First-principles data

When an ordered monolayer of the amine C6H7N (R-NH2 → RNH2*, R = phenyl) on clean Co(0001) (3.17 molecules per nm², 1 per cell) is calculated with r2SCAN+rVV10 on rev-vdW-DF2 geometries (remark: this kind of calculation missed its lab check; such changes were mostly too negative), the change in work function after coating (Δφ) is -2.01 eV.
We ran LAK on r2SCAN geometries on an In atom (bonded to 6 O; 3.89 Å from the defect) at an O vacancy holding one H (charge -1; as H on metal; the missing O was bonded to 1 In and 2 Ga; nearest metals Zn at 1.7 Å, In at 1.8 Å, In at 2.3 Å, In at 2.4 Å and Ga at 3.5 Å) in a-InGaZnO (In:Ga:Zn = 4:1:1) (remark: such values missed their lab check, which had only other elements; a learned potential made the glass; metals trap two of the electrons, and in HSE06 such forms are almost never as stable as charge +1) and found that its indium-115 quadrupolar coupling C_Q is 232 MHz.
We ran DFT-HSE06 on normal Ga-O bond near the interface of a-HfO2 on a-InGaZnO4 (1.4 Å into the amorphous InGaZnO4 from interface 1, total charge 0, reaction: among the atoms of Ga-O + H2, a step that breaks Ga-H, Ga-H and O-H and forms Ga-H, Ga-H and O-H) (remark: one path at one site in one model; not checked against measurements) and found that its ΔE_rxn is -0.41 eV.
When vacancy-compensated Zn-doped wurtzite Al0.75Sc0.25N (Zn on 12.5% of cation sites, vacancies on 4.17% of N sites) (stress-free, one quasi-random Al30Sc12Zn6N46 cell, lowest unconstrained path found for polarization reversal in 48 formula units) is calculated with r2SCAN+rVV10 (remark: not checked against measurements), the ferroelectric switching barrier is 55.0 meV per formula unit.
When the gas-phase H-loss channel [AlH(SiH3)]⁺ → [Al(SiH3)]⁺ + H is calculated with ωB97M-V//ωB97X-D3(BJ) (remark: not checked against measurements), the D(0 K) is 2.90 eV.
When gaseous FeCl3 (name: iron trichloride) is calculated with ωB97X-D3(BJ), the centre-to-ligand Fe–Cl distance is 2.122 Å and the chlorine–iron–chlorine angle is 120 °.
We ran RPBE on the (V_Ag–Ni_Ag) defect complex in Ag (in the lowest form on its migration path) (remark: a rival form or path lies close; the same calculation in PBEsol missed its lab check) and found that its principal value of the isotropic elastic dipole tensor, P (positive = expansive) is -5.8 eV.
When a Cl atom (bonded to Si of the surface) of reacted SiCl4 (split into Cl3Si (on N and Si) and Cl (on Si)) on bare β-Si3N4(0001) (coverage 0.67 per nm²) is calculated with HSE06 ΔSCF on r2SCAN+rVV10 geometries (remark: not checked against measurements; the surface is metastable, as it has a lower form; other products may be lower), the Cl 2p3/2 core-level shift (CLS) from the line of Cl bound to Si in gas-phase SiCl4 is -1.78 eV.